{"formula": "MgIrLi2", "sg": "F-43m", "xc": "DFT (PBEsol)", "remark": "without LO-TO splitting", "top zone-centre optical mode [cm-1]": 405}
{"formula": "C12H4F4Cl2O2", "sg": "P-1, triclinic", "xc": "rVV10", "remark": "without LO-TO splitting", "top zone-centre optical mode [cm-1]": 3133}
{"formula": "Er2CF2", "sg": "P-3m1, trigonal", "xc": "SevenNet-0 (machine-learned potential)", "remark": "doubtful: it relaxed to a cell whose proportions differ from the given one's by over 8%; without LO-TO splitting", "top zone-centre optical mode [cm-1]": 448}
{"formula": "MnCoSe2", "sg": "P-4m2, tetragonal", "xc": "r2SCAN+rVV10", "remark": "doubtful: it relaxed to a cell whose proportions differ from the given one's by over 8%; without LO-TO splitting", "top zone-centre optical mode [cm-1]": 251}